First-principles data

1. missing oxygen atom with 2 added hydrogen atoms near the interface of o-HfO₂(100) on a-SiO₂, in orthorhombic HfO₂, 0.3 Å from interface 1: r2SCAN meta-GGA (remark: one site in one model; includes a wider rearrangement of the stack; not checked against measurements) passivation energy E_pass (H₂-molecule reference, negative = exothermic) at midgap Fermi level of orthorhombic HfO₂ -0.35 eV